Calculated properties

With DFT (r2SCAN), we obtain for K2CsI3 (P-3m1) a calculated band-gap energy of 4.5 eV.
With WC, we obtain for HfMg4SiO8 (F-43m) a calculated band-gap energy of 4.1 eV.
With DFT (r2SCAN), we obtain for GaIr3YGd (R3m) (12 GPa) a calculated band-gap energy of 0.0 eV.
Calculations on Zn6NbZrY4 (C2/m) with DFT (r2SCAN) yield a ΔEf of -0.2 eV per atom.
Calculations on ordered BBr0.5I2.5 (Pm) with HSE06+D3 (remark: without LO-TO splitting) yield a highest Γ-point phonon frequency of 774 1/cm.
With PET-OMat-S (machine-learned potential), we obtain for Zn4AgAu3 (R-3m) (+2.25% [0001]/[11-20] shear strain) an E_strain of 0.424 meV/atom and a τ_shear of 0.366 GPa.
With PBEsol+DMFT, we obtain for LaTi2InC (P4/mmm) a maximum dynamically screened moment of a d shell in the paramagnetic state of 0.394 μB, a largest instantaneous d-electron local moment of 1.625 μB and a QP mass enhancement of 1.458.
Calculations on NbBaSbO6 (Cm) with DFT (r2SCAN) yield a static dielectric constant of 13.